Simulation summary

Experiment gives FeSi2 (Cmce) a band gap of 0.85 eV (orthorhombic β, 298 K, direct). the iron silicide FeSi2 [Cmce, No. 64] was studied in M08-SO, where its computed band gap equals 3.78 eV.
C10H10Cl2HgN6O2 [P-1, No. 2] (at a pressure of 1 GPa) was studied in DD-RSH-CAM, where its computed band gap equals 5.53 eV.
the rubidium indium bismuth hydride RbInBiH [P3m1, No. 156] was studied in HSE06, where its computed band gap equals 0.51 eV.
C4H12F4O2S2Sn2 [P-1, No. 2] (at a pressure of 6 GPa) was studied in LDA, where its computed band gap equals 3.57 eV.
Within HSE06, C5As4 [R3c, No. 161] is found to have a computed band gap of 2.67 eV.
C26H8Br2F14N2O4 [P-1, No. 2] was studied in HISS+SOC, where its computed band gap equals 2.70 eV.
the lead niobium oxide PbNb2O6 [Pmma, No. 51] (same cell size and shape as BaNb2O6) was studied in HSE06, where its computed band gap equals 3.08 eV.
Mo3Zn [Pm-3n] was studied in LDA, where its computed band gap equals 0.00 eV.
C6H14AgN4O12 [P-1, No. 2] (biaxially strained by +1% in the (001) plane) was studied in HSE06+D3(BJ), where its computed band gap equals 0.00 eV.
the gold indium sulfide AuInS2 [P4_2/m, No. 84] (biaxially strained by +1% in the (001) plane) was studied in LAK, where its computed band gap equals 3.11 eV.
Within BEEF-vdW, the Mn-Rh-Ga compound MnRh2Ga4 [P4/mmm, No. 123] is found to have a computed band gap of 0.00 eV.
Within HSE06, the Pt-Li-Cu compound Pt7LiCu4 [Pmm2, No. 25] (same cell size and shape as Ni7LiCu4) is found to have a computed band gap of 0.00 eV.
Within HSE06, Au2ZnSiSe4 [Pmn21] is found to have a computed band gap of 1.81 eV.
ZnCdTeSe [P4/mmm, No. 123] was studied in r²SCAN, where its computed band gap equals 0.00 eV.
Within WC, HgPb4SSe4 [I4/m] (remark: doubtful: the gap is so narrow that the bands may be crossed or inverted) is found to have a computed band gap of 0.10 eV.
Experiment gives unstrained NbS2 (phase not stated) a band gap of 0 eV (a metal, no gap). NbS2 [P63/mmc] (-3% uniaxial strain along [11-20], other dimensions held) was studied in HSE06+D3(BJ), where its computed band gap equals 0.00 eV.
the barium lithium arsenide BaLi4As2 [R-3m, No. 166] (same cell size and shape as BaLi4Sb2) was studied in HSEsol, where its computed band gap equals 1.35 eV.
LaNiSb [P63/mmc] (+2.4% biaxial strain in the (10-10) plane) was studied in GGA-PBEsol, where its computed band gap equals 0.00 eV.
Within LDA, the vanadium chromium phosphide V2CrP6 [P6/mmm, No. 191] is found to have a computed band gap of 0.00 eV.
As measured, unstrained C (diamond) has a band gap of 5.47 eV (near room temperature). 3R graphite (C) (ε_[1-100] = +1.2%, uniaxial) was studied in SCAN+rVV10, where its computed band gap equals 0.00 eV.
Within LDA, the zirconium bismuth antimonide Zr3Bi2Sb [Cmcm, No. 63] (ε_[010] = -3%, uniaxial) is found to have a computed band gap of 0.00 eV.
the potassium strontium mercury antimonide KSrHgSb [P-43m, No. 215] was studied in HSE06, where its computed band gap equals 1.42 eV.
NbRu4Al3 [I41/amd] was studied in HSE06, where its computed band gap equals 0.00 eV.
Within LDA, AlBNP [C2/m, No. 12] (at a pressure of 5 GPa) is found to have a computed band gap of 1.18 eV.